First-principles data

[GW (G₀W₀@PBE)] rhombohedral ordered AlP₀.₅Sb₀.₅ (R3m), +1% biaxial strain in (0001), no Poisson relaxation: theoretical band gap = 1.07 eV
[r²SCAN] monoclinic Zn₃Al₂SnO₈ (Cm): volume = 10.7 Å³ per atom
[PET-MAD-S 1.6 (machine-learned potential)] rhombohedral Cs₄BaBr₆ (R-3c), [11-20] axis strained uniaxially by +1.2%: energy relative to the unstrained cell = 0.172 meV/atom, uniaxial stress, positive in tension = 0.105 GPa
[PBEsol] trigonal Ge₆Si₅C (P3m1), (11-20) plane strained biaxially by -1.6%: lattice constant a = 3.766 Å, lattice constant c = 18.61 Å, density = 4.219 g/cm³, mean distance to the nearest neighbour = 2.270 Å, shortest distance from C to its first shell of neighbours = 1.997 Å, longest distance from C to its first shell of neighbours = 2.270 Å